formula & space group & system & functional & remark & result & observed \\
\hline
Cu$_{5}$AgNi & #160 & +2% isotropic strain within the (0001) plane & EAM (force field) & - & cell volume per atom 13 Å3/atom & - \\
R-diniobium pentoxide & - & uniaxial strain ε = +2.4% along [001] & HSE06+BSE & - & lowest direct exciton binding energy 1.172 eV; lowest bright exciton energy 3.749 eV; index of refraction at 589 nm (excitons included) 2.195 & unstrained Nb2O5 (B, C2/c): refractive index = 2.64 (at 632.8 nm) \\
CuPt-ordered In2AsSb & R3m & at 2 GPa & PBEsol & - & cell volume per atom 30 Å3/atom & - \\
MnTiF$_{6}$ (manganese fluorotitanate) & #2 & -1% isotropic strain within the (010) plane & BLYP & doubtful & CBM effective mass 3.02 mₑ & - \\
ZnPtMnTi & #119 & - & AM05 & - & net magnetization 0.0 μ_B/atom & - \\
CaSn2Te3 & P-3m1 & +2% biaxial strain in the (0001) plane & LDA & - & hole effective mass (harmonic mean over directions) 0.109 mₑ; elastic strain energy 4.872 meV atom⁻¹; mean in-plane normal stress in the tension-positive convention 1.247 GPa & - \\
MgSe (magnesium selenide) & #166 & - & r2SCAN+D3(BJ) & - & CBM effective mass 0.26 mₑ & - \\
ZnV$_{3}$N$_{2}$ & #194 & - & HSE06 & - & calculated energy band gap 0.0 eV & - \\